We ran PBEsol on RuNiCuAl2 [#107] and found that its bulk elastic modulus is 185 GPa. We ran HSE06 on SrAgPdSi2 [#119] and found that its bulk elastic modulus is 90 GPa. When KGaGeSe2S2 [#5] is calculated with PBEsol, the bulk elastic modulus is 20 GPa. We ran HSE06+D3(BJ) on MgZn2Cl6 [#12] and found that its bulk elastic modulus is 27 GPa. When LiAu5Al [#123] is calculated with PET-OMat-S (machine-learned potential), the bulk elastic modulus is 100 GPa. We ran PBEsol on Ca4AsSe2Cl [#139] and found that its bulk elastic modulus is 46 GPa. When Sc2PdAl6 [#164] is calculated with PET-MAD-S 1.6 (machine-learned potential), the bulk elastic modulus is 87 GPa. When AgCuCl6 [#148] is calculated with PBEsol, the bulk elastic modulus is 22 GPa. When La3AuZn2 [#123] is calculated with HSE06, the bulk elastic modulus is 52 GPa. When Ti3S3Se2Te [#156] is calculated with rVV10, the bulk elastic modulus is 38 GPa. When GaAl2As3 [#20] is calculated with PBEsol, the bulk elastic modulus is 71 GPa. We ran PBEsol on LiScAuGa [#216] and found that its bulk elastic modulus is 100 GPa. We ran SevenNet-l3i5 (machine-learned potential) on InBSb2 [#160] and found that its bulk elastic modulus is 46 GPa. When CdAl2Se3Te [P1] is calculated with PBEsol, the bulk elastic modulus is 35 GPa. When Ge4SSe3 [#166] is calculated with PET-OMat-S (machine-learned potential), the bulk elastic modulus is 52 GPa. When Mo2NiRh [#25] is calculated with PET-OMat-S (machine-learned potential), the bulk elastic modulus is 243 GPa. When TiTaNi [Fmmm] is calculated with EAM (force field), the bulk elastic modulus is 148 GPa. We ran SevenNet-l3i5 (machine-learned potential) on Cs2H2SSe [Pm] (remark: doubtful: it relaxed to a cell whose proportions differ from the given one's by over 8%) and found that its bulk elastic modulus is 9 GPa. We ran PBEsol on KBeSb [#194] and found that its bulk elastic modulus is 33 GPa. We ran PBEsol on TaIrSn [F-43m] and found that its bulk elastic modulus is 198 GPa. When Sn3Ge3Si2 [#25] is calculated with PET-OMat-S (machine-learned potential), the bulk elastic modulus is 50 GPa. When Mg5STe4 [#119] is calculated with PET-OMAD-S (machine-learned potential), the bulk elastic modulus is 38 GPa. We ran PBEsol on TaNbVN3 [#143] and found that its bulk elastic modulus is 302 GPa. When Hf2SiGeO8 [#119] is calculated with r2SCAN, the bulk elastic modulus is 234 GPa.